Within transition-state theory on rev-vdW-DF2//r2SCAN+rVV10 (no better than guessing on published processes), the initial uptake of dicarbonyl(cyclopentadienyl)(ethyl)ruthenium with no inhibitor on clean TiN(100) vs. amorphous Si3N4 (4.3 NH2/nm², 4.3 NH/nm²) (precursor partial pressure 10 Pa) (remark: this method missed its lab check on sticking probabilities; first steps on ideal surfaces, not a film's selectivity; one patch of a glass that a learned potential made; the limits are for a further step that takes 1 s or no time; the slab has a lower form; this approach missed its lab check on selectivity; uptake on TiN(100) may be too high) is found to have a lower limit of lg(r_TiN(100)/r_Si3N4) at 150 °C of 8.5, a lower limit of lg(r_TiN(100)/r_Si3N4) at 250 °C of 7.1, a lower limit of lg(r_TiN(100)/r_Si3N4) at 350 °C of 6.0, an upper limit of log10 of the uptake rate on TiN(100) over that on Si3N4 at 150 °C of 10.5, an upper limit of log10 of the uptake rate on TiN(100) over that on Si3N4 at 250 °C of 10.6 and an upper limit of log10 of the uptake rate on TiN(100) over that on Si3N4 at 350 °C of 8.1.